DFT results

trigonal lithium silver fluoride (LiAg2F6) (space group P3)
functional: r2SCAN meta-GGA
bulk modulus: 46 GPa

hexagonal hafnium titanium manganese boride (HfTi7MnB18) (space group P6mm)
functional: r2SCAN meta-GGA
bulk modulus: 254 GPa

MnFeN2 (space group P-4m2)
functional: r2SCAN meta-GGA
bulk modulus: 160 GPa

tetragonal scandium chromium silicide (ScCrSi) (space group P4/nmm)
functional: r2SCAN meta-GGA
bulk modulus: 98 GPa

monoclinic Cu2Zn2MnSnO6 (space group Pm)
functional: r2SCAN+U
bulk modulus: 134 GPa

triclinic Ca5MgFe4(CO2)2(CO3)12 (space group P-1)
functional: r2SCAN meta-GGA
bulk modulus: 35 GPa

tetragonal iron oxide (Fe5O8) (space group P43212)
functional: r2SCAN+U
bulk modulus: 147 GPa

Ti6VFe5N2 (space group R-3m)
functional: r2SCAN meta-GGA
bulk modulus: 175 GPa